DFT results

Sc6O (space group R-3) | r2SCAN+rVV10 | formation energy from the elements -0.92 eV per atom
PbTi2O5 (space group Pmmn) | r2SCAN+U | K_0 53 GPa
NdFeO3 perovskite | r2SCAN, with HSE06's ε∞ | low-frequency dielectric constant 29.6
La2Au17 (space group R-3m), (12-32)-oriented surface | DFT-r2SCAN | specific surface energy 0.88 J/m^2